Crystal; Space group; Theory; Remark; Result
tetragonal Ag2 Mg1 S4 Sn1; P-42m, No. 111; rVV10; without LO-TO splitting; highest phonon wavenumber at q = 0 (without LO–TO splitting) 334 cm⁻¹
tetragonal Al1 C1 La2 Sr1; P4/mmm, No. 123; DFT-r2SCAN; -; product of resistivity and electron mean free path along the c direction 18.78 10⁻¹⁶ Ω m²